First-principles data

* Al₂ScBN₄ (Pm): LDA (remark: doubtful: the cell and its end members may not have kept one structure) mixing energy relative to ScAl₃N₄ and ScB₃N₄ in the Pm structure 151.8 meV atom⁻¹